Computed values

DFT (PBEsol) run on TaW3 (space group P4/mmm) finished: intrinsic resistivity at 300 K = 4 uOhm cm
r2SCAN meta-GGA run on Mg2ScPd (space group F-43m) finished: intrinsic resistivity at 300 K = 25 uOhm cm
r2SCAN meta-GGA run on ScHfCu4 (space group P4/mmm) finished: intrinsic resistivity at 300 K = 28 uOhm cm
r2SCAN meta-GGA run on HfNi2Si2 (space group I4/mmm) finished: intrinsic resistivity at 300 K = 12 uOhm cm
r2SCAN meta-GGA run on Ba3Y (space group P-6m2) (remark: doubtful) finished: intrinsic resistivity at 300 K = 267 uOhm cm
DFT (PBEsol) run on IrO2 (space group P42/mnm) finished: intrinsic resistivity at 300 K = 8 uOhm cm [measured: resistivity = 50 μΩ cm (300 K)]
DFT (PBEsol) run on Mo3Pt2Cu3 (space group P-4m2) finished: intrinsic resistivity at 300 K = 32 uOhm cm
r2SCAN meta-GGA run on Ti6C3N2 (space group C2/m) finished: intrinsic resistivity at 300 K = 20 uOhm cm
DFT (PBEsol) run on AuCu2Zn (space group I-4m2) finished: intrinsic resistivity at 300 K = 4 uOhm cm
DFT (PBEsol) run on BaCuSn2 (space group R-3m) finished: intrinsic resistivity at 300 K = 23 uOhm cm
DFT (PBEsol) run on Y3ZnAl2 (space group P4/mmm) finished: intrinsic resistivity at 300 K = 36 uOhm cm
r2SCAN meta-GGA run on CuNi2AuN (space group P4/mmm) finished: intrinsic resistivity at 300 K = 35 uOhm cm
DFT (PBEsol) run on Ba2Al3Ag (space group R-3m) finished: intrinsic resistivity at 300 K = 41 uOhm cm
DFT (PBEsol) run on ZrNbW2N4 (space group Pmm2) finished: intrinsic resistivity at 300 K = 37 uOhm cm
DFT (PBEsol) run on Sc3IrGaAl2Ge2 (space group Amm2) finished: intrinsic resistivity at 300 K = 39 uOhm cm
r2SCAN meta-GGA run on Ti6CuPd (space group Pm-3) finished: intrinsic resistivity at 300 K = 78 uOhm cm
DFT (PBEsol) run on Y2CoAl3 (space group Cm) finished: intrinsic resistivity at 300 K = 79 uOhm cm
DFT (PBEsol) run on Sc2TeSe (space group R-3m) finished: intrinsic resistivity at 300 K = 55 uOhm cm
DFT (PBEsol) run on PdAg3 (space group P63/mmc) finished: intrinsic resistivity at 300 K = 2 uOhm cm
DFT (PBEsol) run on RuIr (space group P3m1) finished: intrinsic resistivity at 300 K = 8 uOhm cm
r2SCAN meta-GGA run on Ti3Mo3Au2 (space group R32) (remark: doubtful) finished: intrinsic resistivity at 300 K = 221 uOhm cm
DFT (PBEsol) run on 4H-gold, input structure in space group P63/mmc finished: intrinsic resistivity at 300 K = 3 uOhm cm [measured: Au (Fm-3m): resistivity = 2.2 μΩ cm (bulk value)]
DFT (PBEsol) run on PdNi4Zn5 (space group P4/mmm) finished: intrinsic resistivity at 300 K = 4 uOhm cm
DFT (PBEsol) run on CaAg3Ga2 (space group Cmmm) finished: intrinsic resistivity at 300 K = 16 uOhm cm
DFT (PBEsol) run on trigonal BaSi2 (space group P-3m1) finished: intrinsic resistivity at 300 K = 27 uOhm cm
r2SCAN meta-GGA run on Nb3Mo2Ru (space group P4/mmm), at the lattice parameters of V3Mo2Ru finished: intrinsic resistivity at 300 K = 8 uOhm cm
r2SCAN meta-GGA run on NbHfTaC3 (space group Imm2) finished: intrinsic resistivity at 300 K = 22 uOhm cm
r2SCAN meta-GGA run on W7Ru (space group C2/m) finished: intrinsic resistivity at 300 K = 26 uOhm cm
DFT (PBEsol) run on RuNiGaMg (space group Pmmm) finished: intrinsic resistivity at 300 K = 9 uOhm cm
r2SCAN meta-GGA run on Ta2Mo3C2N3 (space group P-6m2) finished: intrinsic resistivity at 300 K = 32 uOhm cm
DFT (PBEsol) run on YZrSnC (space group P-6m2), on the lattice of ScZrSnC finished: intrinsic resistivity at 300 K = 16 uOhm cm
r2SCAN meta-GGA run on HfTiZnCu (space group P4mm), at the lattice parameters of HfTiAuCu finished: intrinsic resistivity at 300 K = 23 uOhm cm